| compound | symmetry | functional | result |
|---|---|---|---|
| monoclinic Li$_2$Ti$_2$O$_5$ (lithium dititanate) | C2/m, No. 12 | DFT (r2SCAN) | conduction-band effective mass 2.50 m₀ |
| triclinic Ni$_2$RuSe$_4$ | P$\bar{1}$, No. 2 | DFT (r2SCAN) | unscreened intraband plasma energy 2.64 eV; minimum unscreened plasma energy over polarizations 2.31 eV; lowest plasmon energy ħω_pl 21.25 eV; solar absorptance of an opaque sample 47 %; T$_{lum}$ (film thickness 10 nm) 28 %; width of the hyperbolic region 0.00 eV |
| orthorhombic Ba$_2$IrPtAl$_4$ | Amm2, No. 38 | DFT (r2SCAN) | imaginary part of the dielectric constant due to interband transitions at 3 eV 7.7; imaginary part of the dielectric constant due to interband transitions at 5 eV 5.6 |
| triclinic MgV$_4$O$_8$F$_4$ | P1, No. 1 | r2SCAN+U shifted to the HSE06 gap | refractive index at 589 nm for light polarized at 53° to b 2.02; refractive index at 589 nm for light polarized at 45° to b 2.12; n(589 nm) at 20° from c 2.30 |
| tetragonal Ca$_2$NbIr$_4$Ge$_3$ | P$\bar{4}$m2, No. 115 | DFT (r2SCAN) | bulk modulus K 147 GPa |
| tetragonal SrAgGa$_2$Al | I$\bar{4}$m2, No. 119 | DFT (r2SCAN) | imaginary part of the dielectric constant due to interband transitions at 0.5 eV 31; imaginary part of the dielectric constant due to interband transitions at 0.75 eV 27; imaginary part of the dielectric constant due to interband transitions at 1 eV 17; imaginary part of the dielectric constant due to interband transitions at 1.25 eV 12; imaginary part of the dielectric constant due to interband transitions at 1.5 eV 11; imaginary part of the dielectric constant due to interband transitions at 2 eV 18 |
| rhombohedral Ce$_2$UOs$_3$ | R$\bar{3}$m, No. 166 | DFT (r2SCAN) | volume 19.7 A^3/atom |
| tetragonal LaNiRhGaSb | P4/nmm, No. 129 | DFT (r2SCAN) | C$_{abs}$/V of a small sphere in water (400–700 nm) 20 μm²/μm³; C$_{abs}$/V of a small sphere in water (700–1350 nm) 6.6 μm²/μm³ |